Computed values

Formula, Case, Method, Remark, Mean optical permittivity
"monoclinic (P21/c) ZrO2 with Ce on 12.5% of the cation sites, with the dopants filling adjacent cation planes in turn, normal to the polar phase's c axis", "stress-free, Zr28Ce4O64 cell", r2SCAN meta-GGA, not checked against measurements, 5.07